First-principles data

Compound	Symmetry	Case	Method	Remark	Result
Fe2SSe	-	sheet, uniaxially strained by -1.5% along a shortest lattice vector	DFT (PBEsol)	doubtful: the k-mesh, or the interpolation on it, may be too coarse	WF 4.51 eV
Al3PAs2	#156	-3% axial strain in the [11-20] direction	DFT (PBE)	-	theoretical minimum vertical band gap 1.847 eV